1. gas-phase dissociative attachment (e + Nb(SH)<sub>3</sub> → SH + Nb(SH)<sub>2</sub>⁻): r²SCAN-D4//ωB97X-D3(BJ) (remark: not checked against measurements; a ground state's spin is unsure; the neutral has a lower form) thermodynamic energy threshold E<sub>thr</sub> at 0 K 2.11 eV
2. gas-phase reaction Ga(OEt)3 → GaH(OEt)2 + MeCHO: CCSD(T)//PBE0-D3(BJ) (remark: not checked against measurements) reaction enthalpy ΔH<sub>r</sub> at T = 298 K 106.3 kJ/mol